Simulation summary

r2SCAN+rVV10 gives Ga_B in FeB-type TiB (6.25% Ga doping) a density of states within about 0.4 eV of the Fermi energy of 0.488 states/eV per atom.

DFT (PBEsol) gives intermetallic FePt9Cu2 (P4/mmm, tetragonal) (remark: not the ground state) a density of states within about 0.4 eV of the Fermi energy of 0.904 states/eV per atom, a spin polarization ratio near the Fermi energy of -10.97 % and a highest spin moment of any atom of 3.196 μ_B.

r2SCAN+rVV10 gives the niobium cobalt telluride NbCo2Te3 (P2_1/m, monoclinic) a density of states within about 0.4 eV of the Fermi energy of 0.453 states/eV per atom and a highest spin moment of any atom of 1.631 μ_B.

SG4 predicts that Si5C (P-3m1, trigonal) has a density of states within about 0.4 eV of the Fermi energy of 0.169 states/eV per atom.

DFT (PBEsol) predicts that a neutral Ru-on-Pt antisite (next to 8 Al and 2 Cu) in RuPt2CuAl8 (P422) (24-atom cell) has a density of states within about 0.4 eV of the Fermi energy of 0.432 states/eV per atom.

DFT (PBEsol) predicts that the lithium ruthenium oxide LiRuO3 (R-3c, rhombohedral) (remark: doubtful: a missing or small moment may come from starting with too little spin, or none) has a density of states within about 0.4 eV of the Fermi energy of 0.624 states/eV per atom.

r2SCAN meta-GGA predicts that intermetallic RuSn3Pb5 (Amm2, orthorhombic) has a density of states within about 0.4 eV of the Fermi energy of 0.546 states/eV per atom.

DFT (PBEsol) predicts that intermetallic Pd6CuIn (P4/mmm, tetragonal) has a density of states within about 0.4 eV of the Fermi energy of 0.873 states/eV per atom.

SCAN+rVV10 predicts that intermetallic Mg3RhPt2In3 (P31m, trigonal) has a density of states within about 0.4 eV of the Fermi energy of 0.411 states/eV per atom.

DFT (PBEsol) gives Zn_Ga (10-fold site) in intermetallic CaAg6Ga4 (P-6m2, hexagonal) (25% Zn doping) a density of states within about 0.4 eV of the Fermi energy of 0.356 states/eV per atom.

HSE12s predicts that Sb_Ru (site 1 of 2) in 9R-BaRuO3 (1 of 6 replaced) has a density of states within about 0.4 eV of the Fermi energy of 0.317 states/eV per atom.

DFT (PBEsol) gives neutral Ag_Au (next to 1 Ag, 1 Pd and 6 Sn) in intermetallic Pd3Au4AgSn8 (P-3m1, trigonal) (periodic cell with 48 atoms) a density of states within about 0.4 eV of the Fermi energy of 0.369 states/eV per atom.

DFT (PBEsol) predicts that intermetallic Nb2Au12ZnNi (I4/mmm, tetragonal) has a density of states within about 0.4 eV of the Fermi energy of 0.974 states/eV per atom.

optB88-vdW predicts that La2AgBi (P4/mmm) has a density of states within about 0.4 eV of the Fermi energy of 0.838 states/eV per atom.

OFR2 predicts that ordered RhNiAs0.5P0.5 (P4mm, tetragonal) (remark: doubtful: the average over energy may be far from the value at the Fermi level itself, and can even change the other way) has a density of states within about 0.4 eV of the Fermi energy of 0.227 states/eV per atom.

v2-sregTM gives HfZrTiVTe8 (Cm, monoclinic) a density of states within about 0.4 eV of the Fermi energy of 0.436 states/eV per atom, a spin polarization ratio near the Fermi energy of 36.06 % and a highest spin moment of any atom of 1.538 μ_B.